Computed values

Q: What does r2SCAN shifted to the HSE06 gap give for LiNaSe$_{4}$Tb$_{2}$ (#74)?
A: The refractive index in the long-wavelength limit is 2.42, the ion-clamped dielectric constant is 5.84, the real refractive index (589 nm) is 2.59, the long-wavelength birefringence is 0.003, the birefringence Δn at 589 nm is 0.005 and the photon energy at which the direct absorption coefficient reaches 1 μm⁻¹ is 3.15 eV.

Q: What does r2SCAN give for Ga$_{2}$Zr (#65)?
A: The volume-specific absorption cross-section σ$_{abs}$/V of a small sphere in H₂O (400–700 nm) is 11 μm²/μm³ and the volume-specific absorption cross-section σ$_{abs}$/V of a small sphere in H₂O (700–1350 nm) is 4.6 μm²/μm³.

Task: estimate the r2SCAN result for AgAu$_{2}$Pd$_{3}$ (#65).
Answer: mean atomic volume 16 Å³/atom

Q: What does r2SCAN give for Al$_{2}$GeLaPd (#107)?
A: The plasma frequency is 3.69 eV, the root mean square (RMS) electron velocity on the Fermi surface is 6.33 ×10⁵ m/s, the ρ$_{0λ}$ product is 23.9 ×10⁻¹⁶ Ω m², the ħω_p,min is 3.35 eV, the maximum plasma frequency is 3.86 eV and the product of resistivity and electron mean free path along the most favourable axis is 22.7 ×10⁻¹⁶ Ω m².